We ran PBEsol on GdNi2P2 in I4/mmm (-1.6% uniaxial strain along [100]) and found that its mean atomic volume is 13.7 A^3/atom.